formula	symmetry	case	method	remark	energy relative to the C2/c structure [meV/atom]
orthorhombic Au<sub>2</sub>Ag<sub>2</sub>Ga	Cmcm	-	SevenNet-l3i5 (machine-learned potential)	-	16.61
hexagonal AsS	P6<sub>3</sub>/mmc	-	HSE06+D3(BJ)	doubtful: it includes the strain energy of another functional's geometry	500.6
orthorhombic KAlTe<sub>2</sub>	Cccm	-	r²SCAN+D3(BJ)	doubtful: it includes the strain energy of another functional's geometry	28.88
monoclinic AuNiS<sub>2</sub>	P2/c	-	optPBE-vdW	doubtful: it includes the strain energy of another functional's geometry	17.40
monoclinic AgSbS<sub>2</sub>	C2/c	started as Cc	DFT (PBEsol)	-	0.000